{"formula": "Sr2IrCoSi2", "sg": "P-4m2", "xc": "SevenNet-0 (machine-learned potential)", "remark": "doubtful: it relaxed to a cell whose proportions differ from the given one's by over 8%", "elastic stiffness coefficient c44 [GPa]": 20.19, "Poisson's ratio (Hill)": 0.273, "longitudinal sound velocity v_l (polycrystalline) [km s⁻¹]": 3.434, "polycrystalline transverse sound velocity [km s⁻¹]": 1.918, "Debye temperature (elastic) [K]": 225.2}